Computed values

r2SCAN+SOC run on BaScAu (P4/nmm), lutetium-for-scandium substitution, 1 in 8 finished: N(E) within ~0.4 eV of E_F = 1.179 states/eV per atom
MACE-MPA-0 (machine-learned potential) run on Zr2TiGeO8 (Cmmm), nitrogen-for-oxygen substitution (next to 1 Ge and 2 Zr), 1 in 32 finished: substitution energy = 4.81 eV
MS0 run on Ga3P2As (P3m1) finished: computed largest gap near E_F = 1.388 eV, computed electronic gap between occupied and empty levels = 1.388 eV
HSE run on K2Sb2STe2Se (P1) finished: E_form = -0.66 eV atom⁻¹